Simulation summary

| Formula | Space group | Case | Method | Remark | ¹¹⁵In isotropic hyperfine constant [MHz] | ¹¹⁵In anisotropic HF coupling A_aniso (A∥ = A_iso + 2A_aniso) [MHz] |
|---|---|---|---|---|---|---|
| bixbyite In₂O₃ | Ia3̄, cubic | zinc–hydrogen defect pair (Zn_In–Hᵢ), charge +1, spin 1/2, on the In site with 6 O at a mean 2.19 Å, about C1 symmetry, nucleus: In with 6 O at 2.13 to 2.29 Å, 4.79 Å from the atom with the most spin | PBEsol on HSE06 geometries | the isotropic part lacks core polarization | -65.7 | 2.82 |
| InGaZnO4 | P2/m | Al on Zn's site next to N on O's site, Ga and Zn ordered in rows, charge +1, spin 1/2, on the O site with 2 Ga and 2 Zn at a mean 2.03 Å, about Cs symmetry, nucleus: In with 6 O at 2.15 to 2.23 Å, 3.19 Å from the atom with the most spin | r2SCAN on HSE06 geometries | the isotropic part lacks core polarization | -15.5 | -0.44 |